CuAgAu3 [C2/m] | r²SCAN | reflectance (450 nm) 53 % | reflectance (550 nm) 65 % | reflectance (633 nm) 74 % | reflectance (650 nm) 76 %
SnRuSe (tin ruthenium selenide) [No. 14] | r²SCAN | reflectance (450 nm) 45 % | reflectance (550 nm) 44 % | reflectance (633 nm) 42 % | reflectance (650 nm) 42 %
Sc2NiCu intermetallic [No. 225] | r²SCAN | reflectance (450 nm) 35 % | reflectance (550 nm) 38 % | reflectance (633 nm) 38 % | reflectance (650 nm) 40 %
ordered ScCu2Ga1.5Al0.5 [No. 115] | r²SCAN | reflectance (450 nm) 42 % | reflectance (550 nm) 47 % | reflectance (633 nm) 53 % | reflectance (650 nm) 55 %
CaRh4Ge2 [P42/mnm] | r²SCAN | reflectance (450 nm) 61 % | reflectance (550 nm) 61 % | reflectance (633 nm) 58 % | reflectance (650 nm) 58 %
Zr5CSb3 [P63/mcm] | r²SCAN | reflectance (450 nm) 50 % | reflectance (550 nm) 49 % | reflectance (633 nm) 52 % | reflectance (650 nm) 52 %
NbVW4Mo2 intermetallic [No. 115] | r²SCAN | reflectance (450 nm) 56 % | reflectance (550 nm) 56 % | reflectance (633 nm) 58 % | reflectance (650 nm) 59 %
Y8GeTe4Se3 [R-3m] | r²SCAN+rVV10 | reflectance (450 nm) 25 % | reflectance (550 nm) 27 % | reflectance (633 nm) 30 % | reflectance (650 nm) 31 %
La3Cu2Ag intermetallic [No. 123] | r²SCAN | reflectance (450 nm) 50 % | reflectance (550 nm) 48 % | reflectance (633 nm) 52 % | reflectance (650 nm) 53 %
Mn3ZnC (manganese zinc carbide) [No. 221] | r²SCAN | reflectance (450 nm) 52 % | reflectance (550 nm) 47 % | reflectance (633 nm) 46 % | reflectance (650 nm) 46 %
NbRhIrGa intermetallic [No. 119] | r²SCAN | reflectance (450 nm) 56 % | reflectance (550 nm) 53 % | reflectance (633 nm) 52 % | reflectance (650 nm) 52 %
MgIr4B4 (magnesium iridium boride) [No. 86] | r²SCAN | reflectance (450 nm) 43 % | reflectance (550 nm) 42 % | reflectance (633 nm) 43 % | reflectance (650 nm) 44 %
ordered Sr0.5Ca0.5Sn [No. 123] | r²SCAN | reflectance (450 nm) 40 % | reflectance (550 nm) 53 % | reflectance (633 nm) 63 % | reflectance (650 nm) 65 %
Ca6CuGa5 [Cmmm] | r²SCAN | reflectance (450 nm) 54 % | reflectance (550 nm) 59 % | reflectance (633 nm) 65 % | reflectance (650 nm) 65 %
ScRhGa4 intermetallic [No. 63] | r²SCAN | reflectance (450 nm) 56 % | reflectance (550 nm) 60 % | reflectance (633 nm) 61 % | reflectance (650 nm) 61 %
V2CrMn intermetallic [No. 123] | r²SCAN | reflectance (450 nm) 55 % | reflectance (550 nm) 51 % | reflectance (633 nm) 50 % | reflectance (650 nm) 50 %